Computed values

With binary-encounter-Bethe (BEB) theory on Hartree-Fock orbitals with an ωB97M-V threshold, we obtain for gaseous ZrCp(OH)3 (name: (cyclopentadienyl)trihydroxozirconium) (remark: not checked against measurements; Hartree-Fock's electronic state may differ from DFT's) a total electron-impact ionization cross section at 10 eV of 0.311 Å², a total electron-impact ionization cross section at 12 eV of 1.00 Å², a total electron-impact ionization cross section at 15 eV of 2.52 Å², a total electron-impact ionization cross section at 20 eV of 6.32 Å², a total electron-impact ionization cross section at 30 eV of 12.3 Å² and a total electron-impact ionization cross section at 50 eV of 17.7 Å².
Calculations on NH2 adsorbed on fluorinated rutile TiO2(110), with 5.2 terminal F and 5.2 bridging F per nm² (coverage 0.87 per nm², intact) with HSE06-D3//r²SCAN+rVV10 (remark: not checked against measurements; depends on the slab's thickness; the surface is metastable, as it has a lower form) yield an adsorption energy (negative if bound) of -0.53 eV.
Calculations on an O atom (bonded to 1 In and 3 Zn at 1.95 to 2.11 Å) in indium zinc oxide (amorphous, 1 In per 3 Zn) (melt-quench model no. 4, without defects) with LAK on r²SCAN geometries (remark: such values missed their lab check; a learned potential made the glass) yield a quadrupole coupling C_Q of ¹⁷O of -1.73 MHz.
With PBEsol on HSE06 geometries, we obtain for an indium substitutional on zinc next to a zinc vacancy in zincite (zinc oxide) (charge 0, spin 1/2, about C1 symmetry, nucleus: Zn with 4 O at 1.93 to 2.00 Å, 2.0 Å from the atom with the most spin) a quadrupole coupling eQVzz/h of ⁶⁷Zn of 12.7 MHz and a net spin on the atom (in its Voronoi cell) of 0.013 electrons.
With transition-state theory on ωB97M-V//r²SCAN+rVV10, we obtain for tetrakis(dimethylamido)hafnium adsorbed on a full inhibitor layer of butyl(dimethylamino)dimethylsilane (bound by SiMe2(nBu)(NMe2) + H* → SiC6H15* + C2H7N; 2.1 per nm²), less one molecule per cell, on amorphous SiO2 with 4.1 OH/nm² (simulation cell cross-section 1.45 nm²) (remark: not checked against measurements; one patch of a glass that a learned potential made; the slab has a lower form; with estimated vibrations) a Arrhenius activation energy of molecular desorption (250 °C) of 1.04 eV, a log10 of the rate constant of molecular desorption in s⁻¹ (150 °C) of 6.7, a log10 of the rate constant of molecular desorption in s⁻¹ (250 °C) of 9.1 and a log10 of the rate constant of molecular desorption in s⁻¹ (350 °C) of 10.7.
With r2SCAN, we obtain for a Ga atom (bonded to 4 O at 1.84 to 1.89 Å) in amorphous multicomponent oxide with In, Ga and Zn cations in a mole ratio of 2:2:1 (melt-quench model no. 6, without defects) (remark: such values missed their lab check; a learned potential made the glass) a quadrupole coupling C_Q of ⁷¹Ga of 16.4 MHz and a field-gradient asymmetry η of 0.36.
Calculations on an O atom (bonded to 2 In and 1 Ga; 3.03 Å from the defect) at an O vacancy (charge +2; the missing O was bonded to 3 In; nearest metals In at 2.3 Å, In at 2.5 Å, In at 2.7 Å, Ga at 3.2 Å and Ga at 3.6 Å) in a-InGaZnO4 (low density, 4.75 g/cc) with r2SCAN (remark: not checked against measurements; a learned potential made the glass; without the cell's charged background, about 0.2 eV higher per unit of positive charge; with the core hole its sign may differ) yield an initial-state O 1s binding-energy shift (relative to its element's mean in the defect-free film) of 0.36 eV and an initial-state O 1s binding-energy shift (relative to the same atom without the defect) of 0.35 eV.
Calculations on the bcc W(110) / 15.8 O atoms per nm² / bcc W(110) junction (listed from the bottom up, close-packed rows parallel) with PBEsol (remark: the same calculation in r2SCAN missed its lab check; an idealized interface) yield a work of separation (at the weakest cut) of 1.19 J/m².
Calculations on the reaction CH3NH2* → CH3* + NH2* on Rh(111) with RPBE//rev-vdW-DF2 yield an activation barrier from the adsorbed reactant of 2.19 eV and an energy of the transition state relative to the gas-phase reactant of 1.60 eV.
With PBE0-D3(BJ)//ωB97X-D3(BJ), we obtain for the dissociation of SnCl3(OCH2CF3) into SnCl2(OCH2CF3) and Cl in the gas phase (remark: not checked against measurements) a bond dissociation energy at 0 K of 3.45 eV.
Calculations on a fluorine substitutional on oxygen next to a nitrogen substitutional on oxygen in cubic yttrium oxide (Ia-3) (charge 0, C1 symmetry, local vibrational mode: the only one) with r2SCAN (remark: its lab check passed, but had no case like this; may lie within the host's longitudinal optical band) yield an isotope shift of the harmonic wavenumber (¹⁵N in place of ¹⁴N at the defect's N) of -14.2 cm-1.
With transition-state theory on HSE06-D3(BJ)//r²SCAN+rVV10, we obtain for the etch step SF6(g) → F (on 3 Mo) + SF5 (near the surface, with no covalent bond to it), where the SF5 is held as an anion (SF6 breaking its S-F bond) on monolayer MoS2, with one top S in 16 missing (supercell cross-section 1.40 nm²) (remark: not checked against measurements) a log10 of the rate of crossing the barrier in s⁻¹ (from the gas at 1 Torr, per free site, 25 °C) of -13.6, a log10 of the rate of crossing the barrier in s⁻¹ (from the gas at 1 Torr, per free site, 250 °C) of -6.3, a log10 of the rate of crossing the barrier in s⁻¹ (from the gas at 1 Torr, per free site, 600 °C) of -2.1, a log10 of the rate constant of crossing the barrier in s⁻¹ (from the adsorbed state, 25 °C) of -8.6, a log10 of the rate constant of crossing the barrier in s⁻¹ (from the adsorbed state, 250 °C) of 0.8 and a log10 of the rate constant of crossing the barrier in s⁻¹ (from the adsorbed state, 600 °C) of 5.8.